{"formula": "Mg3Y2As4", "sg": "P-43m", "case": "+0.75% biaxial strain in the (001) plane", "xc": "DFT-PBE", "m_e* [m0]": 0.44}
{"formula": "Mg2ScNbO6", "sg": "Pmm2", "xc": "DFT-PBE", "m_e* [m0]": 0.49}
{"formula": "InGaO3", "sg": "C2/m", "case": "at 16 GPa", "xc": "DFT (r2SCAN)", "m_e* [m0]": 0.24}
{"formula": "Na2GeO3", "sg": "Cmc21", "xc": "DFT (r2SCAN)", "m_e* [m0]": 0.43}
{"formula": "SnSiO4", "sg": "P2", "xc": "PBE+D3(BJ)", "m_e* [m0]": 0.47}
{"formula": "CsPt2Se3", "sg": "R-3m", "xc": "DFT (r2SCAN)", "m_e* [m0]": 0.41}
{"formula": "La3Ti2N3O4", "sg": "I-4m2", "case": "-1.5% uniaxial strain along [001], other dimensions held", "xc": "DFT-PBE", "m_e* [m0]": 0.42}
{"formula": "SrSnBr4", "sg": "P4/nmm", "xc": "r2SCAN+D3(BJ)", "m_e* [m0]": 0.58}
{"formula": "wurtzite AlN", "sg": "P63mc", "case": "+0.5% biaxial strain in the (10-10) plane", "xc": "DFT-PBE", "m_e* [m0]": 0.29}
{"formula": "cubic TiO2", "sg": "Fm-3m", "xc": "DFT-PBEsol", "m_e* [m0]": 0.68, "expt.": "TiO2 (anatase, I41/amd): electron mass = 1 m_e (smallest effective mass, slightly oxygen-deficient)"}
{"formula": "WMoO4", "sg": "P-6m2", "case": "-1% biaxial strain in the (0001) plane", "xc": "DFT (LDA)", "m_e* [m0]": 0.61}
{"formula": "InGaAlP3", "sg": "Cm", "case": "+1% uniaxial strain along [010]", "xc": "PBE+D3(BJ)", "m_e* [m0]": 0.38}
{"formula": "Nb2O5", "sg": "Pmmn", "xc": "DFT-PBEsol", "m_e* [m0]": 0.59, "expt.": "Nb2O5 (α): electron mass = 4 m_e (oxygen-deficient, n-type, Seebeck effect)"}
{"formula": "hawleyite (CdS)", "case": "at 4 GPa", "xc": "DFT-PBEsol", "m_e* [m0]": 0.12, "expt.": "CdS (wurtzite, P63mc) at ambient pressure: electron mass = 0.21 m_e (300 K)"}
{"formula": "MgSiO3", "sg": "C2/m", "xc": "DFT-PBE", "m_e* [m0]": 0.42}
{"formula": "HfZrSi2O8", "sg": "C222", "case": "on the lattice of HfZrTi2O8", "xc": "DFT (r2SCAN)", "remark": "doubtful", "m_e* [m0]": 1.46}
{"formula": "Cs4CdNi3F12", "sg": "R-3m", "case": "+3.6% biaxial strain in the (0001) plane", "xc": "DFT-PBEsol", "remark": "doubtful", "m_e* [m0]": 6.61}
{"formula": "K2SnGeCl6", "sg": "Pm", "case": "-1.5% biaxial strain in the (100) plane", "xc": "DFT-PBEsol", "m_e* [m0]": 1.18}
{"formula": "Ca3SO6", "sg": "Cmcm", "case": "at 2 GPa", "xc": "rSCAN", "m_e* [m0]": 0.61}
{"formula": "Pb2HfTiO6", "sg": "I4mm", "case": "at 5 GPa", "xc": "optB88-vdW", "remark": "doubtful", "m_e* [m0]": 0.86}
{"formula": "GeSn3O4", "sg": "P4mm", "xc": "r2SCAN+rVV10", "m_e* [m0]": 0.25}
{"formula": "Sr2CaTi3O9", "sg": "P4/mmm", "xc": "LAK", "m_e* [m0]": 0.62}
{"formula": "GaHfN2F", "sg": "P-6m2", "xc": "DFT-PBE", "m_e* [m0]": 0.20}
{"formula": "HfSn3S7Se", "sg": "P3m1", "xc": "PBE+D3(BJ)", "m_e* [m0]": 0.49}
{"formula": "GeSi2N4", "sg": "Pm", "case": "-1% biaxial strain in the (001) plane", "xc": "GFN1-xTB (tight binding)", "remark": "doubtful", "m_e* [m0]": 1.34}
{"formula": "GeBi2Sb2Te7", "sg": "P3m1", "xc": "rVV10", "remark": "doubtful: the gap is so narrow that the bands may be inverted", "m_e* [m0]": 0.11}
{"formula": "PbCdSe2", "sg": "P3m1", "xc": "GLLB-SC", "m_e* [m0]": 0.40}
{"formula": "Al2TaNbN4O2", "sg": "P1", "case": "-1.6% uniaxial strain along [100]", "xc": "DFT-PBE", "m_e* [m0]": 3.65}
{"formula": "InAlO3", "sg": "R32", "case": "+2.25% uniaxial strain along [1-100], other dimensions held", "xc": "DFT (LDA)", "m_e* [m0]": 0.26}
{"formula": "HfZrSn2S8", "sg": "C2/m", "case": "+0.5% uniaxial strain along [010]", "xc": "DFT (r2SCAN)", "m_e* [m0]": 0.25}
{"formula": "CsMgF3", "sg": "Pm-3m", "case": "-3% uniaxial strain along [111]", "xc": "DFT-PBE", "m_e* [m0]": 0.44}
{"formula": "CaSrZr2O6", "sg": "P4/mmm", "xc": "DFT-PBE", "m_e* [m0]": 0.50}